Calculated properties

When orthorhombic HfPd2TiW2 in Imm2, orthorhombic (+1.5% uniaxial strain along [010]) is calculated with SCAN, the density of states within about 0.2 eV of the Fermi level is 1.021 states/eV per atom. When monoclinic Br5CaClPb2 in Cm, monoclinic is calculated with DFT-r2SCAN, the theoretical band gap is 3.81 eV. We ran vdW-DF3-opt2 on AlB2-type NbB2 in P6/mmm (+1.6% biaxial strain in the (10-10) plane) and found that its volume is 9.5 Å³/atom. When CsPbBr3 in R-3c is calculated with optB88-vdW (remark: doubtful: it includes the strain energy of another functional's geometry), the energy of formation is -1.60 eV/atom. When trigonal Hg2Mg2P4Sr3 in P-3m1, trigonal is calculated with DFT-r2SCAN, the lowest optical phonon at the zone centre (negative if imaginary) is 45.05 cm⁻¹. We ran mBEEF on rhombohedral Mg4Se5Zn in R3m, rhombohedral and found that its energy of formation is -1.27 eV/atom. When rhombohedral Nb2W5 in R-3m, rhombohedral is calculated with PET-MAD-S 1.6 (machine-learned potential), the lowest optical phonon at the zone centre (negative if imaginary) is 117.2 cm⁻¹. When cubic GeLiRh2 in Fm-3m, cubic (on the lattice of LiCu2Ge) is calculated with PBEsol+DMFT, the largest lasting moment of a d shell in the paramagnet is 0.026 μB, the largest instantaneous moment of a d shell is 1.139 μB and the mass enhancement of the quasiparticles is 1.105. When trigonal GeS2Se6Sn3 in P3m1, trigonal (-1.2% uniaxial strain along [1-100]) is calculated with r²SCAN+D3(BJ), the volume is 24.5 Å³/atom. We ran r²SCAN+D3(BJ) on orthorhombic CaSe3Sn2 in Immm, orthorhombic (+0.75% shear strain between [001] and [010]) (remark: doubtful: the cell may not be fully relaxed) and found that its mean electronic relative permittivity is 15.80. We ran DFT-HSE06 on AlN (+2.25% shear strain between [0001] and [11-20]) and found that its theoretical band gap is 5.59 eV. Experiment gives unstrained AlN (2H, P63mc) a band gap of 6.2 eV (300 K). When Zr6PdSb in Pm-3 is calculated with rSCAN, the volume is 21.1 Å³/atom.